formula  space group  case  theory  e²qQ/h for ⁶⁹Ga [MHz]  integrated spin magnetization in the atom's Voronoi volume [electrons]
β-Ga2O3  C2/m, no. 12  substitutional Ge on the Ga site complexed with substitutional Ti on the Ga site, charge +1, spin 1/2, on the Ga site with 4 O at a mean 1.84 Å and the Ga site with 6 O at a mean 2.00 Å, about C1 symmetry, nucleus: Ga with 4 O at 1.83 to 1.87 Å, 3.45 Å from the atom with the most spin  r2SCAN on HSE06 geometries  15.5  0.001